First-principles data

compound & symmetry & case & method & remark & result \\
\hline
reaction AlH(N(CH3)2)2* → Al(N(CH3)2)2* + H* on Al/Co-terminated CoAl(110) & - & - & rev-vdW-DF2 & - & TS Al···H distance (bond cleavage) 2.44 Å; ν‡ (magnitude of the imaginary frequency, fixed slab) 500 cm^-1; net atomic Bader charges summed over the adsorbate in the transition state 0.00 e; zero-point energy correction to the forward activation energy -0.08 eV \\
gaseous CrOCl3 & - & name: trichlorooxochromium & B2GP-PLYP-D3(BJ)//ωB97X-D3(BJ) & not checked against measurements; the double hybrid and the other functionals disagree; spin-contaminated & vertical IP 7.36 eV; AIE 7.42 eV \\
α-cristobalite SiO$_{2}$(101) with 4.9 single Si-OH groups per nm² & - & etch step H(g) → H (on its neighbour O), with none of the surface's bonds parted (the first reaction of H• near the Si-O back bond of (*O)2(*S)SiF; S in place of one of the site's O neighbours), cell area 1.63 nm² & r2SCAN+rVV10 & this method missed its lab check on barriers; another bond may react more easily; semilocal DFT tends to lower or remove radicals' barriers & forward activation barrier starting from the adsorbed reactant 1.45 eV; apparent activation barrier relative to the separated reactants 1.37 eV; reverse barrier 0.65 eV; overall energy barrier (largest energy rise from any state to any later state) 1.45 eV \\
WC & P-6m2 & (10-10) surface, WC-type structure, 17.7 Å slab, relaxed in the 1×1 cell, cut between atomic planes 1.68 Å apart, with C outermost on one side and W on the other, on the side cut with W outermost, for the outermost C atom & r2SCAN & - & vertical shift from the bulk lattice site (positive towards the vacuum) 0.97 Å; magnitude of the lateral shift from the unrelaxed bulk position 1.42 Å; q$_{Bader}$ -1.42 e; minimum C-W distance 2.082 Å \\
the reaction CHCHCHC* → CHCHC* + CH* on Ru(0001) precovered with 11.8 O per nm² & - & 1.02 nm² cell & harmonic transition-state theory on RPBE//rev-vdW-DF2 & - & lg(k$_{fwd}$/s⁻¹) at 200 °C 2.1; lg(k$_{fwd}$/s⁻¹) at 300 °C 4.0; lg(k$_{fwd}$/s⁻¹) at 400 °C 5.3 \\
single Bi adatom on a free-standing pristine 1H-WS$_{2}$ monolayer & - & - & RPBE on r2SCAN+rVV10 geometries & not checked against measurements; assumes that the spin changes freely & permeation barrier across the sheet, referenced to the landing site 9.40 eV \\
Cl-covered Si(001)-2×1 & - & reaction SiH4(g) + Cl* → SiH3* + HCl(g) (exchange with a surface group; the two bonds swap partners) at a surface Si atom, 2.36 nm² cell & ωB97M-V//r2SCAN+rVV10 with a CCSD(T) cluster correction & not checked against measurements; includes a rearrangement after desorption; other bonds change too & desorption energy E$_{des}$ (gaseous product) -0.11 eV \\
reactant complex of the gas-phase ligand exchange Al(CH3CH(CH3)O)(CH3)2 + BH3 → AlH(CH3CH(CH3)O)(CH3) + BH2CH3 & - & multiplicity: singlet & r2SCAN-D4//ωB97X-D3(BJ) & not checked against measurements & enthalpy minus the summed enthalpies of the isolated reactants, all at 298 K -162.0 kJ/mol \\
adsorbed H atom on H-precovered Rh(111), precoverage 11.9 × 10¹⁴ cm⁻² & - & A = 1.01 nm² & optB88-vdW//rev-vdW-DF2 & the same calculation in rev-vdW-DF2 missed its lab check on clean surfaces & E$_{f}$ [reference species: H$_{2}$(g)] -0.39 eV; change in E$_{ads}$ with respect to the pristine surface (positive = less strongly bound) 0.07 eV \\
Ti substituting for Si at the (112)[1-10] symmetric tilt grain boundary in C11b MoSi2 & - & 1.22 solute atoms per nm² & r2SCAN & not checked against measurements & most-stable-site segregation energy, bulk MoSi$_{2}$ same-site reference, negative when bound -1.28 eV \\
short-circuited Mo(110)/Pca2_1-Hf$_{0.5}$Zr$_{0.5}$O$_{2}$(001)/Mo(110) heterostructure & - & 8 cation monolayers, ordered alloy, bcc Mo epitaxially strained to the film, abrupt interfaces, single domain, cubic fluorite reference for P, modified top interface (outermost cations all Al, 1/2 O vacancies per outermost cation), P directed from the top electrode into the film & r2SCAN+rVV10 & not checked against measurements & bulk-normalized out-of-plane polarization at the film's midplane 77 % \\
the reaction NH* + O* → OH* + N* on Si-terminated MnP-type RhSi(011) (axes b < a < c) & - & - & r2SCAN+rVV10//rev-vdW-DF2 & not checked against measurements & reaction energy with each species adsorbed separately -0.50 eV \\
dissociative attachment process e + TaCl$_{2}$(OH) → Cl + TaCl(OH)⁻ in the gas phase & - & - & ωB97M-V//ωB97X-D3(BJ) & not checked against measurements; a ground state's spin is unsure; spin-contaminated & thermodynamic threshold (T = 0 K) 3.83 eV \\
thermal ALD cycle MoOCl$_{4}$ → purge → SiHCl$_{3}$ → purge → H$_{2}$ → purge for Mo$_{3}$Si on the Si-terminated (110) surface of Mo$_{3}$Si & - & doses: 10 Pa for 2 s then 100 Pa for 10 s then 100 Pa for 10 s, with 5 s purges & a mean-field microkinetic model on rev-vdW-DF2 (worse than guessing on published processes) & this model missed its lab check; some by-products' volatility is assumed; saturation is unsure, as dense layers rebuild the surface; no growth of Mo3Si, with solid SiO2 favoured; that may be false, as this functional puts deposition too far uphill & net Mo deposition per ALD cycle at 100 °C 0.00 atoms/nm²; net Si deposition per ALD cycle at 100 °C 0.00 atoms/nm² \\
an isolated pair of neutral Ni and Ag atoms & - & lowest electronic state found, head-on collision, by centre-of-mass energy & scalar-relativistic CCSD(T) & not checked against measurements & apsis of the collision at 1 eV 1.864 Å; apsis of the collision at 3 eV 1.752 Å; apsis of the collision at 10 eV 1.557 Å; apsis of the collision at 100 eV 1.071 Å \\
the gas-phase reaction IrCp(CO)(NH3) → IrCp(CO) + NH3 & - & - & r2SCAN-D4//PBE0-D3(BJ) & not checked against measurements; a ground state's spin is unsure & reaction enthalpy for bond cleavage at 298 K 136.1 kJ/mol \\
the gas-phase ligand exchange Co(CH2CHCH2)(CO)3 + SiH3N(CH3)2 → Co(N(CH3)2)(CO)3 + SiH3CH2CHCH2 & - & - & transition-state theory with Eckart tunneling on PBE0-D3(BJ)//ωB97X-D3(BJ) & not checked against measurements; needs a change of spin, so may be far slower & log10 of the high-pressure rate constant k$_{∞}$ (cm³ molecule⁻¹ s⁻¹) on the triplet potential energy surface at T = 100 °C -40.0; log10 of the high-pressure rate constant k$_{∞}$ (cm³ molecule⁻¹ s⁻¹) on the triplet potential energy surface at T = 200 °C -34.6; log10 of the high-pressure rate constant k$_{∞}$ (cm³ molecule⁻¹ s⁻¹) on the triplet potential energy surface at T = 300 °C -31.0; log10 of the high-pressure rate constant k$_{∞}$ (cm³ molecule⁻¹ s⁻¹) on the triplet potential energy surface at T = 400 °C -28.5 \\
amorphous In-Ga-Zn oxide (In:Ga:Zn = 10:1:1) & - & O atom (of those within 4 Å) whose 1s level changes most at an O vacancy holding two H (charge 0) & r2SCAN ΔSCF & not checked against measurements; a learned potential made the glass & average O 1s chemical shift from the mean oxygen binding energy in the defect-free film (4 sites) -0.06 eV; lowest of 4 site-resolved oxygen 1s binding-energy shifts, with the oxygen mean in the defect-free film taken as zero -0.70 eV; O 1s core-level binding energy shift relative to the O average in the defect-free film (maximum over 4 sites) 0.37 eV; 1-sigma scatter of the oxygen 1s core-electron binding energy shift (ΔCEBE) across 4 sites 0.46 eV \\
fcc Cu Σ9 (114)[1$\bar{1}$0] symmetrical tilt grain boundary containing Mn & - & substitutional (Cu replaced), solute loading 0.92 atoms per nm² & PBEsol + Landauer transport & the same calculation in r2SCAN missed its lab check on pure metals' clean boundaries; a lower structure may exist; what a magnetic solute adds depends strongly on the functional; may not be converged & spin-up resistance-area product 0.242 fΩ m²; spin-resolved specific resistance (spin down) 0.389 fΩ m² \\
N$_{2}$/IrAl(110) with mixed Al/Ir termination & - & - & rev-vdW-DF2 & this method missed its lab check on binding energies & harmonic Gibbs free energy of adsorption at 10 Pa and 200 °C 0.52 eV; harmonic Gibbs free energy of adsorption at 10 Pa and 300 °C 0.75 eV; harmonic Gibbs free energy of adsorption at 10 Pa and 400 °C 0.97 eV \\
the product complex of the gas-phase reaction Si(CH3)3(NHSi(CH3)3) + HOSiH2OSiH2OH → Si(CH3)3(OSiH2OSiH2OH) + Si(CH3)3(NH2) & - & singlet; path: proton relay through the neighboring OH; second reactant: a molecular model of a pair of neighbouring silanols; surface modeled: silica & PW6B95-D3(BJ)//ωB97X-D3(BJ) & not checked against measurements & enthalpy minus the summed enthalpies of the isolated reactants, all at 298 K -101.0 kJ/mol \\
product complex (PC) for the ligand exchange GeCl$_{4}$(g) + AlH(CH$_{3}$)$_{2}$(g) → GeHCl$_{3}$(g) + Al(CH$_{3}$)$_{2}$Cl(g) & - & multiplicity: singlet & ωB97X-D3(BJ) & - & entropy relative to the separated reactants at 298 K and 1 bar -148.5 J/(mol K); r(Cl–Al) for the extra bond linking the two reactants 2.57 Å; Mayer bond order of the extra chlorine–aluminum bond connecting the two reactant fragments 0.32; Σq_Hirshfeld (atoms of reactant 1) -0.04 e \\
non-crystalline InGaZnO$_{4}$ & - & O atom (neighbours Ga at 1.84 Å (which has 4 O), Ga at 1.89 Å (3 O), Zn at 1.92 Å (5 O); 2.82 Å from the defect) at an O vacancy (charge +1; the missing O was bonded to 1 In and 3 Ga; nearest metals Ga at 2.0 Å, Ga at 2.3 Å, Ga at 2.4 Å, In at 2.5 Å and Ga at 3.7 Å) & r2SCAN & not checked against measurements; a learned potential made the glass; it may ionize in a larger cell; this form is never the stable one in HSE06 & ¹⁷O a$_{iso}$ -61.8 MHz; ¹⁷O hyperfine tensor eigenvalue closest to zero -54.2 MHz; intermediate-magnitude principal component of the oxygen-17 hyperfine interaction -54.5 MHz; ¹⁷O hyperfine coupling A$_{zz}$ (largest-magnitude principal value) -76.7 MHz \\
gaseous YBr & - & name: yttrium monobromide & binary-encounter-Bethe (BEB) theory on Hartree-Fock orbitals with an ωB97M-V threshold & not checked against measurements; Hartree-Fock's electronic state may differ from DFT's & total electron-impact ionization cross section at 50 eV 10.3 Å²; total electron-impact ionization cross section at 70 eV 9.89 Å²; total electron-impact ionization cross section at 100 eV 8.95 Å²; total electron-impact ionization cross section at 200 eV 6.48 Å²; total electron-impact ionization cross section at 500 eV 3.58 Å²; total electron-impact ionization cross section at 1000 eV 2.12 Å² \\
the aqueous cleavage of the In-O bond of In(OH)F(H2O)-OIn(OH)2(H2O) (a cluster model of In2O3) by HF2⁻ & - & 3 further explicit waters, etchant at 1 mol/L, a path on which the metal first binds the new group & r2SCAN-D4/SMD//B3LYP-D4 & this method missed its lab check; the change with temperature is unreliable; rough, as its top isn't a saddle; the metal has fewer neighbors than in many solids, so may react far more easily than its film; the metal may hold too few waters; ωB97M-V's barriers on metals are below measured ones; forms with a further bridge, which can be much lower, were left out & log10 of the pseudo-first-order Eyring rate constant per bond in s⁻¹ at 80 °C and 1 mol/L etchant 7.1 \\
amorphous SiO2 between Mo(110) electrodes with 1.8 more O per nm² & - & model's only Mo atom bonded to nine Mo and two O in the electrode in a stack & PBEsol on r2SCAN geometries & atoms' shifts narrowly missed their lab check; one small model of the interface; the stack has a lower, rebuilt form & frozen-orbital (initial-state) Mo 3d binding-energy shift w.r.t. the average in the interior of the electrode 0.44 eV \\
AlCl₃/a-Si₂N₂O (surface groups per nm²: 1.7 NH₂, 3.4 OH, 3.4 NH) & - & non-dissociative adsorption, θ = 0.85 nm⁻² & HSE06-D3//r2SCAN+rVV10 & not checked against measurements; one small patch, and a learned potential made the glass; the surface is metastable, as it has a lower form; a bond of the surface opens & adsorption energy with respect to 1/2 Al$_{2}$Cl$_{6}$(g) -1.67 eV \\
C16 Al$_{2}$Cu & - & no grain boundaries, completely diffuse surface scattering, orientation average & RPBE + a Boltzmann size-effect model & not checked against measurements; its bulk resistivity comes from a calculation that missed its lab check & ρ(295 K) of a square wire, w = h = 5 nm 20.8 μΩ·cm; ρ(295 K) of a square wire, w = h = 10 nm 13.1 μΩ·cm; ρ(295 K) of a square wire, w = h = 20 nm 9.25 μΩ·cm; ρ(295 K) of a square wire, w = h = 50 nm 6.94 μΩ·cm \\
(0001) face of beta-Si$_{3}$N$_{4}$ bearing 6.0 NH$_{2}$ and 6.0 NH species per square nanometre & - & O atom (in C10H14IrO4; bonded to C and Ir; one of 4 alike) of the adsorbed product of the step N-H* + Ir(acac)3 → N-Ir(acac)2* + Hacac, θ = 0.67 nm⁻² & r2SCAN+rVV10 & the product may have lower forms & d(O–C) 1.27 Å; d(O–Ir) 2.02 Å; vertical distance above the highest heavy atom of the adsorbate-free surface 1.5 Å \\
single gas-phase pair of neutral Sr and Sn atoms & - & lowest state found, impact parameter b = 0, vs. E$_{cm}$ & scalar-relativistic CCSD(T) & not checked against measurements & apsis of the collision at 1000 eV 0.693 Å; apsis of the collision at 3000 eV 0.4866 Å \\
Ni$_{2}$Si & Pnma, no. 62 & Ni$_{Si}$ center & r2SCAN + dilute-defect thermodynamics with r2SCAN vibrations & not checked against measurements & lg c$_{d}$ at thermal equilibrium, 400 °C, stoichiometric material, c$_{d}$ per lattice site -7.1; log₁₀ of the thermal-equilibrium defect concentration per lattice site at 400 °C for an 0.2 at.% Ni excess -2.7; log₁₀ of the thermal-equilibrium defect concentration per lattice site at 400 °C for an 0.2 at.% Si excess -20.1 \\
5-layer stack of WSe2 in AbA CaC BcB CbC BcB stacking & - & stacking sequence read from the bottom up, capital letters denote anions & LDA & not checked against measurements; the LDA lacks long-range dispersion & areal binding energy per interlayer interface 12.93 meV/Å² \\